crystal, symmetry, case, functional, remark, result
monoclinic ZrO2, P21/c, "Rh on Zr's site, charge -2, spin 1/2, about C1 symmetry, nucleus: O with 3 Zr at 2.04 to 2.20 Å, 4.63 Å from the atom with the most spin", DD-PBE0 on HSE06 geometries, this charge is never the stable one, ¹⁷O isotropic hyperfine coupling constant -1.49 MHz; ¹⁷O anisotropic hfi parameter (A∥ − a)/2 -0.69 MHz; spin-up minus spin-down electron count in the atom's Voronoi cell 0.004 electrons
α-Al2O3, #167, "Nb-on-Al substitution (NbAl), charge +1, spin 1/2, about C1 symmetry, nucleus: O with 3 Al at 1.84 to 2.01 Å and 1 Nb at 1.99 Å, 1.99 Å from the atom with the most spin", PBEsol on HSE06 geometries, -, ¹⁷O isotropic hyperfine coupling constant 0.81 MHz; ¹⁷O anisotropic hfi parameter (A∥ − a)/2 -7.66 MHz; ¹⁷O quadrupole coupling constant 1.74 MHz; spin-up minus spin-down electron count in the atom's Voronoi cell 0.065 electrons
HfZrO4, Pc, "Al on Hf's site next to W on Hf's site, polar orthorhombic phase, Hf and Zr in alternate (001) planes, charge -1, spin 1, about C1 symmetry, nucleus: O with 1 W at 2.06 Å, 1 Hf at 2.13 Å and 1 Zr at 2.14 Å, 2.06 Å from the atom with the most spin", r2SCAN on HSE06 geometries, in a test radical the isotropic part was over 25% off the all-electron value, ¹⁷O isotropic hyperfine coupling constant -1.92 MHz; ¹⁷O anisotropic hfi parameter (A∥ − a)/2 2.04 MHz
Hf1 O2, #29, "Zr-Ti pair (ZrHf–TiHf), charge +1, spin 1/2, about C1 symmetry, nucleus: O with 3 Hf at 2.05 to 2.15 Å, 2.71 Å from the atom with the most spin", DD-PBE0 on HSE06 geometries, "a lower, rearranged state exists; the electron may be partly the host's own", ¹⁷O isotropic hyperfine coupling constant -5.57 MHz; ¹⁷O anisotropic hfi parameter (A∥ − a)/2 -6.76 MHz; ¹⁷O quadrupole coupling constant 1.01 MHz; spin-up minus spin-down electron count in the atom's Voronoi cell 0.038 electrons
β-Ga2O3, #12, "O-Zr pair (O_i–Zr_Ga), charge 0, spin 1/2, on the Ga site with 6 O at a mean 2.00 Å, about C1 symmetry, nucleus: O with 3 Ga at 1.81 to 1.97 Å, 4.41 Å from the atom with the most spin", hybrid DFT (HSE06), this charge is never the stable one, ¹⁷O isotropic hyperfine coupling constant -13.5 MHz; ¹⁷O anisotropic hfi parameter (A∥ − a)/2 -4.31 MHz; ¹⁷O quadrupole coupling constant 6.53 MHz; η_EFG 0.19; spin-up minus spin-down electron count in the atom's Voronoi cell 0.023 electrons; N_s↑ − N_s↓ in the atom's PAW sphere 0.002 electrons